| crystal | symmetry | system | method | remark | result |
|---|---|---|---|---|---|
| Pt3TiTeSe7 | Cm | +1.6% biaxial strain in the (001) plane | r2SCAN+D3(BJ) | - | largest Te–ligand distance in the first coordination shell 2.887 Å; lattice strain perpendicular to the (001) planes -0.894 % |
| TiCo7 | P-6m2 | - | BLYP | doubtful: it includes the strain energy of another functional's geometry | formation energy per atom -0.04 eV/atom |